According to HSE06, orthorhombic ordered PbSi₀.₅Ge₁.₅ in Imm2, #44 (at the lattice parameters of Sn₂SiGe₃) has a density of states within about 0.2 eV of the Fermi level of 0.114 states/eV per atom.
According to r²SCAN+D3(BJ), 2H-NbSe2 in P63/mmc (+4.5% shear strain between [1-100] and [0001]) has a density of states within about 0.2 eV of the Fermi level of 0.925 states/eV per atom, an energy relative to the unstrained cell of 0.941 meV/atom and a shear stress of 0.251 GPa.